DFT results

Ba2KO (021) (Cmme) | r²SCAN+rVV10 | surface energy γ: 0.2 J/m²
ZrTi2Sb (Cmcm), (101) surface | PBEsol | surface energy γ: 1.8 J/m²
Ag2LaMg4 (221) (P42/mnm) | r²SCAN | surface energy γ: 0.9 J/m²
Ba2Sb (I4/mmm), (100) surface | r²SCAN+rVV10 | surface energy γ: 0.6 J/m²
Ca2TaMoO6 (P21/c), (112) surface | r²SCAN+U | surface energy γ: 1.5 J/m²
CuAu-ordered GaInSb2 (100) | r²SCAN | surface energy γ: 0.5 J/m²
AgO2Pt (20-1) (P2/m) | r²SCAN (remark: may be polar) | surface energy γ: 1.0 J/m²
OZn2Zr3 (110) (P4132) | r²SCAN | surface energy γ: 1.7 J/m²